Calculated properties

| crystal | space group | system | method | remark | result |
|---|---|---|---|---|---|
| tetragonal La₂Ag₃Zn₄In | P-4m2 | neutral Ag vacancy (4-fold site), supercell of 30 atoms | r2SCAN+D4+SOC | - | density of states within about 0.4 eV of the Fermi level 0.655 states/eV per atom |
| tetragonal PdNiGe | P4/nmm | Au replacing Ni, 1/8 substitution | PBEsol | - | density of states within about 0.4 eV of the Fermi level 0.328 states/eV per atom |
| orthorhombic SrAg₅Al₇ | Imm2 | Pd replacing Ag (12-fold site), 10% Pd doping | mBEEF | - | density of states within about 0.4 eV of the Fermi level 0.259 states/eV per atom |
| monoclinic La₂Rh₂Au | P2/m | - | HSE06 | - | density of states within about 0.4 eV of the Fermi level 0.443 states/eV per atom |
| orthorhombic Sr₃Rh₈B₆ | Fmmm | N replacing B (5-fold site), 1/12 substitution | HISS | - | density of states within about 0.4 eV of the Fermi level 0.160 states/eV per atom |
| hexagonal CaGaSn | P6₃/mmc | - | r2SCAN | - | density of states within about 0.4 eV of the Fermi level 0.156 states/eV per atom |
| HfZrTaSi6 | P2 | Pb substituting for Ta, 1 in 4 | PBEsol | - | density of states within about 0.4 eV of the Fermi level 0.320 states/eV per atom |
| NiCo2Se4 | I41/amd | S substituting for Se, 1 in 16 | N12 | - | density of states within about 0.4 eV of the Fermi level 0.545 states/eV per atom |
| tetragonal Y₂TeSe | P4mm | neutral Se antisite on the Te site, supercell of 32 atoms | optB88-vdW | - | density of states within about 0.4 eV of the Fermi level 0.536 states/eV per atom |
| monoclinic La₃Pd₄Zn₄ | C2/m | Pt replacing Pd (next to 3 La and 6 Zn), 1/12 substitution | r2SCAN | - | density of states within about 0.4 eV of the Fermi level 0.518 states/eV per atom |
| tetragonal Ca₂AgCu₃P₄ | P-4m2 | Sb replacing P (site 3 of 3), 12.5% Sb doping | PBEsol | - | density of states within about 0.4 eV of the Fermi level 0.339 states/eV per atom |
| tetragonal K₂AuBr₄ | P4/mmm | neutral Au vacancy, supercell of 28 atoms | HSE06 | - | density of states within about 0.4 eV of the Fermi level 0.148 states/eV per atom |
| orthorhombic FeCo₄Ni₃B₄ | Amm2 | Ru replacing Co (next to 4 B, 2 Co and 9 Ni), 1/12 substitution | PBEsol | doubtful | density of states within about 0.4 eV of the Fermi level 0.905 states/eV per atom; spin polarisation near the Fermi level -23.21 %; net spin moment of the cell 11.39 μB; largest spin moment on one atom 1.983 μB |
| tetragonal TiNbCo₄Al₂ | P-4m2 | - | HSE06 | - | density of states within about 0.4 eV of the Fermi level 0.574 states/eV per atom |
| cubic La₄Ge₃ | I-43d | neutral H interstitial defect, supercell of 28 atoms | r2SCAN | doubtful | density of states within about 0.4 eV of the Fermi level 0.503 states/eV per atom |
| trigonal Mn₂Fe₅Co | P3m1 | - | r2SCAN | - | density of states within about 0.4 eV of the Fermi level 1.236 states/eV per atom |